DFT results

* C15 Ir2Sr: PBE formation energy -0.3 eV/atom
* AuPdBa2 (Pmn2_1, No. 31): r2SCAN formation energy -0.7 eV/atom
* Pt2Ir2OsNi3 (P4/mmm, No. 123): r2SCAN formation energy 0.0 eV/atom
* cadmium selenate (CdSeO4) (I4_1/a, No. 88): r2SCAN formation energy -1.0 eV/atom [experiment: CdSeO4 (phase not stated): formation enthalpy -633 kJ/mol (single crystal, 298 K)]